r2SCAN+D3(BJ) predicts that C₃H₃IO₂ in Cmce, #64 (under 2 GPa pressure) has a hole effective mass (harmonic mean over directions) of 2.267 m_e.